Computed values

When C<sub>16</sub>H<sub>10</sub>N<sub>4</sub>O<sub>4</sub>PbS<sub>2</sub> [P2/c] is calculated with r2SCAN+rVV10, the Pb 6s orbital occupancy per atom is 1.9, the occupied Pb 6s band center relative to the valence band maximum is -6.21 eV, the Pb 6p orbital occupancy per atom is 1.0, the occupied Pb 6p band center relative to the valence band maximum is -3.31 eV, the C 2p orbital occupancy per atom is 2.6 and the occupied C 2p band center relative to the valence band maximum is -5.36 eV.
When C<sub>10</sub>H<sub>14</sub>S<sub>2</sub> [C2/c] is calculated with r2SCAN+rVV10, the C 2p orbital occupancy per atom is 3.2, the H 1s orbital occupancy per atom is 0.7, the occupied H 1s band center relative to the valence band maximum is -5.71 eV, the S 3p orbital occupancy per atom is 4.2 and the occupied S 3p band center relative to the valence band maximum is -2.62 eV.
We ran r2SCAN on Al<sub>3</sub>Ga<sub>2</sub>Y<sub>2</sub> [C2/m] and found that its Y 4d orbital occupancy per atom is 2.3, its centre of gravity of the occupied Y 4d states with respect to the Fermi energy is -1.98 eV, its Ga 4s orbital occupancy per atom is 1.0, its centre of gravity of the occupied Ga 4s states with respect to the Fermi energy is -6.85 eV, its Ga 4p orbital occupancy per atom is 2.3 and its centre of gravity of the occupied Ga 4p states with respect to the Fermi energy is -2.97 eV.
We ran r2SCAN on Pd<sub>4</sub>SrTe<sub>2</sub> [P4<sub>2</sub>/mnm] and found that its Pd 4d orbital occupancy per atom is 9.4, its centre of gravity of the occupied Pd 4d states with respect to the Fermi energy is -2.63 eV, its Te 5s orbital occupancy per atom is 1.7, its centre of gravity of the occupied Te 5s states with respect to the Fermi energy is -12.38 eV, its Te 5p orbital occupancy per atom is 4.5 and its centre of gravity of the occupied Te 5p states with respect to the Fermi energy is -4.13 eV.
We ran r2SCAN+rVV10 on CdPb<sub>2</sub>Cs<sub>3</sub>Br<sub>9</sub> [P-3m1] and found that its Cs 5p orbital occupancy per atom is 6.0, its occupied Cs 5p band center relative to the valence band maximum is -7.48 eV, its Pb 6s orbital occupancy per atom is 1.9, its occupied Pb 6s band center relative to the valence band maximum is -6.53 eV, its Pb 6p orbital occupancy per atom is 1.4 and its Cd 4d orbital occupancy per atom is 10.
When Cr<sub>3</sub>MnTl<sub>3</sub>Se<sub>8</sub> [R-3m] is calculated with r2SCAN, the Tl 6s orbital occupancy per atom is 1.8, the centre of gravity of the occupied Tl 6s states with respect to the Fermi energy is -5.25 eV, the Tl 6p orbital occupancy per atom is 1.0, the Mn 3d orbital occupancy per atom is 5.3, the centre of gravity of the occupied Mn 3d states with respect to the Fermi energy is -3.60 eV and the Cr 3d orbital occupancy per atom is 4.7.
When Sn<sub>2</sub>Y<sub>4</sub>Sb [I-42d] is calculated with r2SCAN, the Sb 5s orbital occupancy per atom is 1.5, the centre of gravity of the occupied Sb 5s states with respect to the Fermi energy is -9.90 eV, the Sb 5p orbital occupancy per atom is 3.8 and the centre of gravity of the occupied Sb 5p states with respect to the Fermi energy is -3.07 eV.
We ran r2SCAN+U on WYO<sub>4</sub> [Cmmm] and found that its Y 4d orbital occupancy per atom is 1.1, its occupied Y 4d band center relative to the valence band maximum is -4.22 eV, its W 5d orbital occupancy per atom is 3.2, its occupied W 5d band center relative to the valence band maximum is -4.43 eV, its O 2p orbital occupancy per atom is 4.9 and its occupied O 2p band center relative to the valence band maximum is -3.58 eV.
We ran r2SCAN on GaV<sub>5</sub>C<sub>2</sub> [Immm] and found that its V 3d orbital occupancy per atom is 3.9, its centre of gravity of the occupied V 3d states with respect to the Fermi energy is -2.25 eV, its Ga 4s orbital occupancy per atom is 1.2, its centre of gravity of the occupied Ga 4s states with respect to the Fermi energy is -7.38 eV, its Ga 4p orbital occupancy per atom is 2.6 and its centre of gravity of the occupied Ga 4p states with respect to the Fermi energy is -3.03 eV.
When RbAu(IO3)4 [C2] is calculated with r2SCAN, the O 2p orbital occupancy per atom is 4.9 and the occupied O 2p band center relative to the valence band maximum is -2.19 eV.
We ran r2SCAN on CuCo<sub>2</sub>Sc<sub>6</sub> [Immm] and found that its Sc 3d orbital occupancy per atom is 1.9, its centre of gravity of the occupied Sc 3d states with respect to the Fermi energy is -1.41 eV, its Co 3d orbital occupancy per atom is 8.0, its centre of gravity of the occupied Co 3d states with respect to the Fermi energy is -1.81 eV, its Cu 3d orbital occupancy per atom is 9.7 and its centre of gravity of the occupied Cu 3d states with respect to the Fermi energy is -3.18 eV.
We ran r2SCAN on La2RuSn2 [C2/m] and found that its La 5d orbital occupancy per atom is 2.1, its centre of gravity of the occupied La 5d states with respect to the Fermi energy is -1.77 eV, its La 4f orbital occupancy per atom is 0.1, its centre of gravity of the occupied La 4f states with respect to the Fermi energy is -1.31 eV, its Ru 4d orbital occupancy per atom is 7.5 and its centre of gravity of the occupied Ru 4d states with respect to the Fermi energy is -1.71 eV.
We ran r2SCAN+rVV10 on C5H11Cl3GaN [P-1] and found that its Ga 4p orbital occupancy per atom is 0.9, its occupied Ga 4p band center relative to the valence band maximum is -2.26 eV, its C 2p orbital occupancy per atom is 3.1, its occupied C 2p band center relative to the valence band maximum is -3.20 eV, its Cl 3p orbital occupancy per atom is 5.4 and its occupied Cl 3p band center relative to the valence band maximum is -1.07 eV.
We ran r2SCAN on Y6NiGe2 [P-62m] and found that its Y 4d orbital occupancy per atom is 2.0, its centre of gravity of the occupied Y 4d states with respect to the Fermi energy is -1.46 eV, its Ni 3d orbital occupancy per atom is 8.8, its centre of gravity of the occupied Ni 3d states with respect to the Fermi energy is -1.82 eV, its Ge 4s orbital occupancy per atom is 1.4 and its centre of gravity of the occupied Ge 4s states with respect to the Fermi energy is -8.15 eV.
We ran r2SCAN+rVV10 on Y<sub>3</sub>CeCs<sub>4</sub>Se<sub>8</sub> [R-3m] and found that its Cs 5p orbital occupancy per atom is 6.0, its occupied Cs 5p band center relative to the valence band maximum is -9.67 eV, its Ce 5d orbital occupancy per atom is 1.7, its Ce 4f orbital occupancy per atom is 1.2, its occupied Ce 4f band center relative to the valence band maximum is -0.22 eV and its Y 4d orbital occupancy per atom is 1.7.
We ran r2SCAN on ZrAu2Zn2 [Cmcm] and found that its Zr 4d orbital occupancy per atom is 3.5, its centre of gravity of the occupied Zr 4d states with respect to the Fermi energy is -2.59 eV, its Au 5d orbital occupancy per atom is 9.6, its centre of gravity of the occupied Au 5d states with respect to the Fermi energy is -5.22 eV, its Zn 3d orbital occupancy per atom is 10 and its centre of gravity of the occupied Zn 3d states with respect to the Fermi energy is -7.64 eV.